Computed values

formula & symmetry & case & functional & remark & surface energy per unit area [J/m^2] \\
\hline
(0001)-oriented beta-WSi$_2$ surface & - & - & r2SCAN+rVV10 & - & 2.33 \\
Ag2Pd7F18 & P21/c & (101) surface & r2SCAN+rVV10 & - & 0.98 \\
MoHg7As7P6 & R3 & (10-14) surface & r2SCAN+rVV10 & perhaps lowered by a distortion & 0.38 \\
(0001)-oriented Gd$_2$KH$_2$Se$_2$ surface & P6$_3$/mmc, hexagonal & alternate slab termination & DFT (r2SCAN) & - & 0.86 \\
(010)-oriented NiCo$_2$ surface & Immm, orthorhombic & - & DFT (r2SCAN) & - & 2.62 \\
(010)-oriented WAl$_2$O$_6$ surface & Pbcn, orthorhombic & - & DFT (r2SCAN) & - & 1.11 \\
(001)-oriented GaHf$_3$N surface & Cmcm, orthorhombic & - & DFT (r2SCAN) & - & 2.23 \\
Dy4Be3Al3As9 & P-3m1 & (20-21) surface & DFT (r2SCAN) & may be polar & 0.70 \\
(010)-oriented Sn$_{16}$In$_{31}$MoSbTe$_{15}$ surface & P1, triclinic & - & r2SCAN+rVV10 & may be polar & 0.63 \\
Mn2TiTe4 & Pnma & (100) surface & DFT (r2SCAN) & - & 0.32 \\
(312)-oriented ordered Hg$_{0.2}$Zn$_{0.8}$S surface & I$\bar{4}$, tetragonal & - & DFT (r2SCAN) & - & 0.48 \\
(201)-oriented SnAgF$_5$ surface & C2/c, monoclinic & - & DFT (r2SCAN) & perhaps lowered by a distortion & 0.32 \\
(100)-oriented IrNiP$_6$ surface & C2/m, monoclinic & - & DFT (r2SCAN) & - & 1.05 \\
LiLa2RuO6 & P21/c & (011) surface & DFT (r2SCAN) & - & 0.97 \\
(01$\bar{1}$1)-oriented Ta$_2$Cr$_2$S$_7$ surface & P3, trigonal & - & DFT (r2SCAN) & - & 0.55 \\
(10$\bar{1}$4)-oriented SnSrTe$_2$ surface & R$\bar{3}$m, rhombohedral & - & r2SCAN+rVV10 & - & 0.36 \\
MnAl & P-1 & (10-1) surface & DFT (r2SCAN) & - & 1.89 \\
(01$\bar{1}$2)-oriented Al$_2$Ti$_2$N surface & P$\bar{3}$m1, trigonal & - & DFT (r2SCAN) & - & 1.30 \\
(0001)-oriented TiSeS surface & P$\bar{3}$m1, trigonal & - & r2SCAN+rVV10 & - & 0.17 \\
(0001)-oriented AuTaTiN surface & P6$_3$mc, hexagonal & - & DFT (r2SCAN) & - & 1.84 \\
(001)-oriented Pt$_7$RhTa$_4$ surface & C2, monoclinic & - & DFT (r2SCAN) & - & 1.91 \\
(20$\bar{1}$)-oriented FeSi surface & C2/m, monoclinic & - & DFT (r2SCAN) & - & 1.85 \\
(010)-oriented AlDyO$_3$ perovskite surface & - & - & DFT (r2SCAN) & - & 1.74 \\
(110)-oriented ZnBeP$_4$ surface & P4$_3$, tetragonal & - & DFT (r2SCAN) & - & 0.94 \\